Computed values

[r2SCAN+rVV10] B/La co-substituted AlN in the layered hexagonal phase, kept flat, with cation-site fractions of 8.33% and 8.33%, respectively, zero external stress, random alloy modelled by one Al40B4La4N48 SQS: mean Bader charge of Al = 2.51 e, mean Bader charge of B = 2.24 e, mean Bader charge of La = 1.78 e, mean Bader charge of N = -2.42 e
[r2SCAN+rVV10] zinc blende AlN with Ca on 25% of the cation sites and Sn on 25% of the cation sites, stress-free, one quasi-random Al24Ca12Sn12N48 cell: mean Bader charge of Al = 2.48 e, mean Bader charge of Sn = 1.94 e, mean Bader charge of Ca = 1.43 e, mean Bader charge of N = -2.08 e
[r2SCAN+rVV10] layered hexagonal (held flat) Al0.75Sc0.25N with Si on 6.25% of the cation sites and compensating vacancies on 2.08% of the cation sites, clamped to the wurtzite phase's (0001) plane at -2% biaxial strain, one quasi-random Al32Sc12Si3N48 cell: mean Bader charge of Al = 2.52 e, mean Bader charge of Sc = 1.85 e, mean Bader charge of Si = 3.16 e, mean Bader charge of N = -2.34 e